Calculated properties

When Ca2AgO3 (Immm, no. 71) is calculated with r²SCAN, the mass per unit volume is 4.78 g/cc, the energy relative to competing phases is 96 meV/atom, the crystal binding energy relative to isolated atoms is 4.73 eV/atom and the D(EF) is 0.10 per eV per atom.

We ran r²SCAN on SrRh2Bi2 (P21/m) and found that its net magnetization is 0.00 μB per atom.